compound, symmetry, theory, bulk modulus B [GPa]
Sc3ZnGa3, C2/m, r2SCAN, 87
Tl4SnS4, P21/c, r2SCAN+rVV10, 26
orthorhombic BaMg2Al, Cmcm, r2SCAN, 28
hexagonal TiNbSnC, P6_3mc, r2SCAN, 160